Simulation summary

Crystal & Space group & Theory & Mean atomic volume [Å³ per atom] \\
\hline
tetragonal strontium tungsten sulfide SrWS$_4$ & I4$_1$/a & MACE-MPA-0 (machine-learned potential) & 26.4 \\